Calculated properties

## Bi₃LuO₉Y₂ [P31m]
SevenNet-0 (machine-learned potential) results
volume: 14.6 Å³/atom

## Al₃Cu₂(101̄1) surface [R3̄m], t_film = 9.8 Å
DFT-r2SCAN results
remark: doubtful: it includes the strain energy of another functional's geometry
surface energy: 1.17 J/m2

## Ga4Al2P3As3 [P3m1], Si substituting for P (site 3 of 3), 1 in 9
DFT-r2SCAN results
lattice constant a: 3.920 Å
lattice constant c: 19.52 Å
mean distance from the doped site to its 4 nearest neighbours: 2.407 Å
change in volume per atom: 0.473 %

## ordered Mg₀.₅Cd₀.₅Te [P3m1]
DFT-PBEsol results
volume: 33.8 Å³/atom

## AlCuNi [I4mm]
DFT-PBE results
calculated band gap: 0.00 eV

## ordered Ge₀.₁Si₀.₉ [R3m], neutral Si vacancy defect (VSi) (site 1 of 9), 30 atoms/cell
DFT-PBEsol results
mean outward shift of the defect site's first shell of neighbours: -0.372 Å
largest shift of a host atom: 0.697 Å

## ZrSnS2Se2 [P2/m], Cl substituting for Se, under +3% of biaxial strain in the (100) plane (on the ordered crystal's own axes), 25% Cl
PBE+D3(BJ) results
density of states within about 0.4 eV of the Fermi level: 0.205 states/eV per atom

## B1 PbS(110) surface, t_film = 4.2 Å
DFT-PBE results
ionization energy: 4.83 eV
experiment: PbS (Fm-3m): ionisation energy 5 eV (photoemission threshold)

## NTi
DFT (LDA) results
density of states within about 0.4 eV of the Fermi level: 0.384 states/eV per atom

## MoNiP [P6̄2m]
revPBE results
density of states within about 0.4 eV of the Fermi level: 0.656 states/eV per atom

## ordered Cd₀.₂₅Zn₀.₇₅O [P3m1], N-for-O substitution (NO) (site 2 of 4), sublattice concentration 1/16
DFT-PBEsol results
substitution energy: 4.36 eV

## Ca3La3Cd2 [R-3m]
DFT-PBEsol results
elastic constant C33: 49.96 GPa
elastic constant C44: 11.49 GPa
highest zone-centre vibration of the computed cell: 231.9 cm⁻¹
Poisson's ratio (Hill average): 0.344
longitudinal speed of sound in a polycrystal: 2.947 km/s
transverse speed of sound in a polycrystal: 1.438 km/s

## wurtzite BN
DFT-r2SCAN results
lattice constant a: 2.546 Å
lattice constant c: 4.212 Å
experiment: a = 2.55 Å (wurtzite, 300 K)

## AuNi(110) surface [P4/mmm], t_film = 6.3 Å
DFT-PBE results
calculated band gap: 0.00 eV

## Cl₂Fe(100) surface [P4₂/mnm], t_film = 11.9 Å
DFT-PBE results
remark: not the ground state
net magnetic moment: 1.33 μB/atom

## ordered Sn₀.₂₅Si₀.₇₅ [Pmma], Ga-for-Sn substitution (GaSn), doped with 12.5% gallium
DFT (LDA) results
density of states within about 0.4 eV of the Fermi level: 0.109 states/eV per atom

## wurtzite SiGe [P63mc], (11-20) surface, 5.9 Å film, hydrogen-capped
DFT-PBEsol results
electron affinity: 2.98 eV

## MgO₅TiZr [Amm2]
DFT-PBEsol results
shear modulus (Hill average): 64.63 GPa
Young's modulus (Hill average): 170.7 GPa
Poisson's ratio (Hill average): 0.321

## B3 OZn, neutral Zn vacancy defect (VZn), Zn-rich limit, 32-atom supercell
SevenNet-l3i5 (machine-learned potential) results
formation energy: 5.23 eV

## CsCl-type CoSi [Pm3̄m]
DFT-PBEsol results
remark: doubtful
density of states within about 0.4 eV of the Fermi level: 0.683 states/eV per atom
spin polarisation near the Fermi level: -34.87 %

## CrAsS4, sheet
LAK results
remark: not the ground state
largest spin moment on one atom: 2.977 μB

## WCr2P3 [P-6m2], neutral P-on-Cr antisite, 24-atom cell, from the pure elements
PET-OMat-S (machine-learned potential) results
formation energy: 3.37 eV

## NiPdSi₂ [Pmn2₁]
SevenNet-0 (machine-learned potential) results
remark: doubtful: it relaxed to a cell whose proportions differ from the given one's by over 8%
formation energy: -0.50 eV/atom

## MoS₄Ta [P6̄m2]
PBE+D3(BJ) results
lattice constant a: 3.228 Å
lattice constant c: 12.00 Å